* MoSi (space group #129): r²SCAN reflectance at a wavelength of 450 nm 49 %, reflectance at a wavelength of 550 nm 53 %, reflectance at a wavelength of 633 nm 55 %, reflectance at a wavelength of 650 nm 55 %
* MnCuAl2 (space group P4/mmm): r²SCAN reflectance at a wavelength of 450 nm 60 %, reflectance at a wavelength of 550 nm 57 %, reflectance at a wavelength of 633 nm 57 %, reflectance at a wavelength of 650 nm 57 %
* AgMg3Y (space group #11): r²SCAN reflectance at a wavelength of 450 nm 65 %, reflectance at a wavelength of 550 nm 66 %, reflectance at a wavelength of 633 nm 66 %, reflectance at a wavelength of 650 nm 66 %
* BiPd7P2 (space group #139): r²SCAN reflectance at a wavelength of 450 nm 47 %, reflectance at a wavelength of 550 nm 51 %, reflectance at a wavelength of 633 nm 55 %, reflectance at a wavelength of 650 nm 56 %
* V3ScB8 (space group #191): r²SCAN reflectance at a wavelength of 450 nm 53 %, reflectance at a wavelength of 550 nm 53 %, reflectance at a wavelength of 633 nm 54 %, reflectance at a wavelength of 650 nm 54 %
* NiTmGe3 (space group #65): r²SCAN reflectance at a wavelength of 450 nm 51 %, reflectance at a wavelength of 550 nm 54 %, reflectance at a wavelength of 633 nm 57 %, reflectance at a wavelength of 650 nm 57 %
* Cu2BaAs2 (space group #129): r²SCAN reflectance at a wavelength of 450 nm 39 %, reflectance at a wavelength of 550 nm 28 %, reflectance at a wavelength of 633 nm 30 %, reflectance at a wavelength of 650 nm 33 %
* Ga3PdRu2 (space group #123): r²SCAN reflectance at a wavelength of 450 nm 45 %, reflectance at a wavelength of 550 nm 43 %, reflectance at a wavelength of 633 nm 40 %, reflectance at a wavelength of 650 nm 39 %
* SnNi2Hf2 (space group #127): r²SCAN reflectance at a wavelength of 450 nm 51 %, reflectance at a wavelength of 550 nm 53 %, reflectance at a wavelength of 633 nm 55 %, reflectance at a wavelength of 650 nm 55 %
* Sc8CTe4Se3 (space group #166): r²SCAN reflectance at a wavelength of 450 nm 27 %, reflectance at a wavelength of 550 nm 25 %, reflectance at a wavelength of 633 nm 32 %, reflectance at a wavelength of 650 nm 34 %
* Cu3Ca4Sb8 (space group #115): r2SCAN+rVV10 reflectance at a wavelength of 450 nm 26 %, reflectance at a wavelength of 550 nm 55 %, reflectance at a wavelength of 633 nm 65 %, reflectance at a wavelength of 650 nm 66 %
* Sc4NS (space group #12): r²SCAN reflectance at a wavelength of 450 nm 38 %, reflectance at a wavelength of 550 nm 43 %, reflectance at a wavelength of 633 nm 50 %, reflectance at a wavelength of 650 nm 50 %
* GaAuAg4 (space group #38): r²SCAN reflectance at a wavelength of 450 nm 75 %, reflectance at a wavelength of 550 nm 81 %, reflectance at a wavelength of 633 nm 83 %, reflectance at a wavelength of 650 nm 84 %
* Cu4MgSc2La (space group #166): r²SCAN reflectance at a wavelength of 450 nm 45 %, reflectance at a wavelength of 550 nm 56 %, reflectance at a wavelength of 633 nm 57 %, reflectance at a wavelength of 650 nm 60 %
* SnTi4SiC2 (space group #187): r²SCAN reflectance at a wavelength of 450 nm 47 %, reflectance at a wavelength of 550 nm 49 %, reflectance at a wavelength of 633 nm 46 %, reflectance at a wavelength of 650 nm 46 %
* Al3Ga5Sr2 (space group #115): r²SCAN reflectance at a wavelength of 450 nm 63 %, reflectance at a wavelength of 550 nm 60 %, reflectance at a wavelength of 633 nm 58 %, reflectance at a wavelength of 650 nm 57 %
* AuPd7Se2 (space group #139): r²SCAN reflectance at a wavelength of 450 nm 56 %, reflectance at a wavelength of 550 nm 58 %, reflectance at a wavelength of 633 nm 59 %, reflectance at a wavelength of 650 nm 58 %
* RuNbTa2 (space group #225): r²SCAN reflectance at a wavelength of 450 nm 59 %, reflectance at a wavelength of 550 nm 58 %, reflectance at a wavelength of 633 nm 63 %, reflectance at a wavelength of 650 nm 64 %
* Zn4ZrSc (space group #71): r²SCAN reflectance at a wavelength of 450 nm 42 %, reflectance at a wavelength of 550 nm 47 %, reflectance at a wavelength of 633 nm 53 %, reflectance at a wavelength of 650 nm 54 %
* Hf6P2S (space group #12): r²SCAN reflectance at a wavelength of 450 nm 47 %, reflectance at a wavelength of 550 nm 50 %, reflectance at a wavelength of 633 nm 52 %, reflectance at a wavelength of 650 nm 53 %
* YIr4B4 (space group P42/n): r²SCAN reflectance at a wavelength of 450 nm 45 %, reflectance at a wavelength of 550 nm 48 %, reflectance at a wavelength of 633 nm 47 %, reflectance at a wavelength of 650 nm 47 %
* InPt3Mg2 (space group #65): r²SCAN reflectance at a wavelength of 450 nm 53 %, reflectance at a wavelength of 550 nm 52 %, reflectance at a wavelength of 633 nm 60 %, reflectance at a wavelength of 650 nm 62 %
* Ga2PdMg6 (space group #189): r²SCAN reflectance at a wavelength of 450 nm 75 %, reflectance at a wavelength of 550 nm 77 %, reflectance at a wavelength of 633 nm 80 %, reflectance at a wavelength of 650 nm 80 %
* SrCa2Pd7Pt2 (space group R-3m): r²SCAN reflectance at a wavelength of 450 nm 54 %, reflectance at a wavelength of 550 nm 59 %, reflectance at a wavelength of 633 nm 61 %, reflectance at a wavelength of 650 nm 61 %
* Co5Mn (space group #123): r²SCAN reflectance at a wavelength of 450 nm 55 %, reflectance at a wavelength of 550 nm 53 %, reflectance at a wavelength of 633 nm 54 %, reflectance at a wavelength of 650 nm 55 %
* NbCoP2 (space group Pnma): r²SCAN reflectance at a wavelength of 450 nm 44 %, reflectance at a wavelength of 550 nm 48 %, reflectance at a wavelength of 633 nm 46 %, reflectance at a wavelength of 650 nm 46 %
* IrYGe (space group #189): r²SCAN reflectance at a wavelength of 450 nm 40 %, reflectance at a wavelength of 550 nm 38 %, reflectance at a wavelength of 633 nm 47 %, reflectance at a wavelength of 650 nm 49 %
* SnIn6Mg2 (space group #2): r²SCAN reflectance at a wavelength of 450 nm 84 %, reflectance at a wavelength of 550 nm 83 %, reflectance at a wavelength of 633 nm 84 %, reflectance at a wavelength of 650 nm 84 %
* ScPtAl (space group Pnma): r²SCAN reflectance at a wavelength of 450 nm 48 %, reflectance at a wavelength of 550 nm 50 %, reflectance at a wavelength of 633 nm 52 %, reflectance at a wavelength of 650 nm 53 %
* ScCu3Zn2 (space group P63/mmc): r²SCAN reflectance at a wavelength of 450 nm 42 %, reflectance at a wavelength of 550 nm 58 %, reflectance at a wavelength of 633 nm 67 %, reflectance at a wavelength of 650 nm 68 %
* BiSc6As2S3 (space group #12): r²SCAN reflectance at a wavelength of 450 nm 37 %, reflectance at a wavelength of 550 nm 33 %, reflectance at a wavelength of 633 nm 33 %, reflectance at a wavelength of 650 nm 33 %
* Y4Ru3Cu (space group P4/mmm): r²SCAN reflectance at a wavelength of 450 nm 44 %, reflectance at a wavelength of 550 nm 50 %, reflectance at a wavelength of 633 nm 55 %, reflectance at a wavelength of 650 nm 56 %